Calculated properties

The (110) surface of tetragonal WB (thickness t = 5.5 Å) was studied in DFT (LDA), where its D(E) averaged from about 0.4 eV below to about 0.4 eV above E$_F$ equals 0.449 states/eV per atom.

Sn$_2$Si$_4$C$_5$Ge [P3m1] was studied in DFT-PBE, where its D(E) averaged from about 0.4 eV below to about 0.4 eV above E$_F$ equals 0.118 states/eV per atom.

Within DFT-r2SCAN, a magnesium-on-gold substitution (2-fold site) in gold lead phosphide Au$_2$PbP$_2$ [Cmcm] (sublattice concentration 1/12) is found to have a D(E) averaged from about 0.4 eV below to about 0.4 eV above E$_F$ of 0.305 states/eV per atom.

Within DFT-r2SCAN, 211 MAX phase Ti$_2$AlC is found to have a D(E) averaged from about 0.4 eV below to about 0.4 eV above E$_F$ of 0.361 states/eV per atom.

A boron-on-carbon substitution in V$_2$AlC MAX phase [P6$_3$/mmc] (sublattice concentration 1/8) was studied in DFT-r2SCAN, where its D(E) averaged from about 0.4 eV below to about 0.4 eV above E$_F$ equals 0.522 states/eV per atom.

Within PBEsol+SOC, As substituting for Si (site 1 of 4) in Pt3PdSi4 [Pm] (25% As) is found to have a D(E) averaged from about 0.4 eV below to about 0.4 eV above E$_F$ of 0.337 states/eV per atom.

Within DFT-r2SCAN, a neutral Ti vacancy (site 1 of 2) in Ti4VCrC4 [C2/m] (30-atom cell) is found to have a D(E) averaged from about 0.4 eV below to about 0.4 eV above E$_F$ of 0.492 states/eV per atom.

Within r2SCAN+rVV10, intermetallic LuLaPt$_2$Bi$_2$ [R3m] is found to have a D(E) averaged from about 0.4 eV below to about 0.4 eV above E$_F$ of 0.076 states/eV per atom.

A tantalum-on-molybdenum substitution (site 3 of 5) in ordered W$_{0.125}$Mo$_{0.875}$N [Pmm2] (sublattice concentration 1/14) was studied in DFT-r2SCAN, where its D(E) averaged from about 0.4 eV below to about 0.4 eV above E$_F$ equals 0.358 states/eV per atom.

Within r2SCAN+D3(BJ), neutral interstitial helium in monoclinic MoTe$_2$ (supercell size: 24 atoms) is found to have a D(E) averaged from about 0.4 eV below to about 0.4 eV above E$_F$ of 0.298 states/eV per atom.

Within DFT-r2SCAN, the scandium tantalum germanide Sc$_5$Ta$_5$Ge$_6$ [Pm] is found to have a D(E) averaged from about 0.4 eV below to about 0.4 eV above E$_F$ of 0.571 states/eV per atom.

A neutral cobalt antisite on the silicon site (10-fold site) in cobalt silver silicide CoAgSi$_4$ [R-3m] (supercell size: 24 atoms) was studied in DFT-PBE, where its D(E) averaged from about 0.4 eV below to about 0.4 eV above E$_F$ equals 0.428 states/eV per atom.

A bromine-on-selenium substitution in 1T-PtSe$_2$ (biaxial ε$_∥$ = -1.5% on (0001), doping level 1/18) was studied in DFT-PBE, where its D(E) averaged from about 0.4 eV below to about 0.4 eV above E$_F$ equals 0.290 states/eV per atom.

Within DFT-r2SCAN, TaVN2 [Pmm2] is found to have a D(E) averaged from about 0.4 eV below to about 0.4 eV above E$_F$ of 0.109 states/eV per atom.

Within SCAN, an aluminum-on-germanium substitution in GeSi$_3$C$_3$Sn [P3m1] (sublattice concentration 1/4) is found to have a D(E) averaged from about 0.4 eV below to about 0.4 eV above E$_F$ of 0.137 states/eV per atom.

the zirconium niobium nitride Zr$_3$NbN$_4$ [I4/mmm] was studied in DFT-PBE, where its D(E) averaged from about 0.4 eV below to about 0.4 eV above E$_F$ equals 0.410 states/eV per atom.